Calculated properties

Calculations on Y2Au3Si (Pmm2, #25) (biaxial ε_∥ = +1%, (100) plane) with GGA-PBEsol yield an average volume per atom of 20.4 Å³ per atom.